NiCdSn2, film with its surfaces parallel to the (10-10) planes, about 7 Å thick (on the ordered crystal's own axes), with Ga for the outermost Sn by PBEsol => average nearest-neighbor distance 2.496 Å, thickness between the outermost atoms 4.709 Å, shortest interatomic distance between a substituted site and the remainder of the film 2.391 Å
trigonal FeCoSi (P-3m1), substitutional Ga on the Fe site (site 2 of 2), under -1.2% of biaxial strain in the (0001) plane (on the ordered crystal's own axes), 8.33% Ga by PBE => cell length a 3.898 Å
Sn2S3Te (R-3m) by PBEsol => calculated density 5.005 g/cm^3, average nearest-neighbor distance 2.639 Å, cell length a 7.724 Å, unit-cell parameter c 17.77 Å, mean Te–neighbor distance (3 nearest neighbors) 2.896 Å
rhombohedral In2Ga2SbP3 (R3m) by PET-MAD-S 1.6 (machine-learned potential) => elastic Debye temperature θD 286.0 K